Crystal; Space group; System; Theory; Largest principal refractive index at 1550 nm
Li3Zr3Rh3Sn2Si; Imm2; -; r2SCAN+rVV10 with the gap of HSE06, with independent particles; 4.08
VTcN4H4; Pmma; -; r2SCAN+rVV10 with the gap of HSE06, with independent particles; 3.43
Hg3Mo8Se16; R-3m; gap: own, wavelength: 1550, height: 310; r2SCAN+rVV10, with independent particles; 4.06
zinc-blende gallium(III) phosphide; -; -; r2SCAN with the gap of HSE06, with independent particles; 2.99
CuGaGeSiP4; I-4; -; r2SCAN with the gap of HSE06, with independent particles; 3.38
W3MoB4Se11S; P-3m1; -; r2SCAN+rVV10 with the gap of HSE06, with independent particles; 3.41
HgMo3Se6; P-3m1; -; r2SCAN+rVV10 with the gap of HSE06, with independent particles; 4.34
MoSi2N4; P63/mmc; -; r2SCAN+rVV10 with the gap of HSE06, with independent particles; 2.89
AgAlGe2P4; I-42m; -; r2SCAN with the gap of HSE06, with independent particles; 3.62
LiBC; P63/mmc; -; r2SCAN with the gap of HSE06, with independent particles; 3.29
GeSiB6; Imma; -; r2SCAN with the gap of HSE06, with independent particles; 3.40
Cd2GeTe2Se; R3m; -; r2SCAN+rVV10 with the gap of HSE06, with independent particles; 3.51
CuGaGeSiAsP3; P1; -; r2SCAN with the gap of HSE06, with independent particles; 3.48